1. orthorhombic Al3RhRu2 [Cmmm]: HSE06 theoretical VBM–CBM gap 0.00 eV
2. monoclinic Cr2Te3Se [P21]: HSE06 theoretical VBM–CBM gap 0.00 eV